gas-phase reaction Al(dmap)3 + H2O → Al(OH)(dmap)2 + Hdmap, dmap: 1-dimethylamino-2-propoxo | ωB97M(2)//PBE0-D3(BJ) (remark: not checked against measurements; the barrier from the reactants' complex may be much higher) | enthalpy of activation, ΔH‡, at T = 298 K for a single step, with separated reactants as the zero of enthalpy 25.9 kJ mol⁻¹
the gas-phase reaction ZrH4 + H2O → ZrH3(OH) + H2 | r²SCAN-D4//PBE0-D3(BJ) (remark: not checked against measurements; the reactants first form a complex; the barrier from the reactants' complex may be much higher) | enthalpy of activation, ΔH‡, at T = 298 K for a single step, with separated reactants as the zero of enthalpy -73.3 kJ mol⁻¹
gas-phase reaction InEt2(hmds) + H2O → InEt2(OH) + SiMe3(NHSiMe3), hmds: bis(trimethylsilyl)amido | PBE0-D3(BJ) (remark: not checked against measurements; the saddle lies below the separated products; the reactants first form a complex; the barrier from the reactants' complex may be much higher) | enthalpy of activation, ΔH‡, at T = 298 K for a single step, with separated reactants as the zero of enthalpy -28.3 kJ mol⁻¹ | ΔS‡ (298 K, 1 bar), one step, relative to separated reactants -167 J/(mol K)
the gas-phase reaction SbMe3 + HF → SbMe2F + CH4 | ωB97M-V//PBE0-D3(BJ) (remark: not checked against measurements; the barrier from the reactants' complex may be much higher) | enthalpy of activation, ΔH‡, at T = 298 K for a single step, with separated reactants as the zero of enthalpy 123.3 kJ mol⁻¹ | ΔG^‡ at 298 K, 1 bar for one step, referenced to isolated reactants 163 kJ mol⁻¹ | ΔG^‡ at 500 K, 1 bar for one step, referenced to isolated reactants 191 kJ mol⁻¹ | ΔG^‡ at 700 K, 1 bar for one step, referenced to isolated reactants 218 kJ mol⁻¹
gas-phase reaction W(NtBu)2(NMe2)2 → W(NtBu)2H(NMe2) + MeN=CH2 | ωB97M-V//PBE0-D3(BJ) (remark: not checked against measurements) | H_TS − H_reactants at 298 K, single step 210.1 kJ mol⁻¹ | one-step activation free energy at 298 K and 1 bar 217 kJ mol⁻¹ | one-step activation free energy at 500 K and 1 bar 220 kJ mol⁻¹ | one-step activation free energy at 700 K and 1 bar 223 kJ mol⁻¹
gas-phase formation of Co(CH3O)(CO)3 and CH3CHCH2 from Co(CH2CHCH2)(CO)3 and CH3OH by protonolysis | PW6B95-D3(BJ)//ωB97X-D3(BJ) (remark: the same calculation in ωB97M-V missed its lab check on activation energies) | H(TS) − H(separated reactants) at 298 K on the triplet (S = 1) surface 100.0 kJ mol⁻¹
gas-phase reaction MoCl4(PMe3)2 + NH3 → MoCl3(NH2)(PMe3)2 + HCl | r²SCAN-D4//PBE0-D3(BJ) (remark: not checked against measurements; the saddle lies below the separated products; a lower saddle may have been missed; the barrier from the reactants' complex may be much higher) | enthalpy of activation, ΔH‡, at T = 298 K for a single step, with separated reactants as the zero of enthalpy 47.2 kJ mol⁻¹
gas-phase abstraction Pt(MeCp)(CH3)3 + CH3 → Pt(cyclo[C(CH2)CHCHCHCH])(CH3)3 + CH4 | ωB97M-V//ωB97X-D3(BJ) (remark: this method missed its lab check on activation energies) | enthalpy of the doublet transition state relative to the separated reactants at 298 K 42.7 kJ mol⁻¹
ligand redistribution SiBr4(g) + AlCl3(g) → SiBr3Cl(g) + AlBrCl2(g) | r²SCAN-D4//ωB97X-D3(BJ) (remark: not checked against measurements) | ΔH‡(298 K) relative to separated reactants on the singlet surface 56.4 kJ mol⁻¹
gas-phase protolysis Ir(acac)(cod) + HCl → Ir(cod)Cl + Hacac, Hacac: acetylacetone (enol), acac: acetylacetonate, cod: 1,5-cyclooctadiene | ωB97M-V//ωB97X-D3(BJ) (remark: this method missed its lab check on activation energies; the saddle lies below the separated products) | ΔH‡(298 K) relative to separated reactants on the singlet surface 32.5 kJ mol⁻¹
gas-phase reaction AlCl2(NEtMe) → AlCl2(NHMe) + C2H4 | CCSD(T)//PBE0-D3(BJ) (remark: not checked against measurements) | H_TS − H_reactants at 298 K, single step 313.7 kJ mol⁻¹
gas-phase reaction MoH2Cp2 + Si(NH2)3 → MoHCp2 + SiH(NH2)3, second reactant: a molecular model of a K centre, which is a threefold Si with an unpaired electron; surface modeled: silicon nitride | ωB97M-V//ωB97X-D3(BJ) (remark: not checked against measurements) | enthalpy of the doublet transition state relative to the separated reactants at 298 K -62.0 kJ mol⁻¹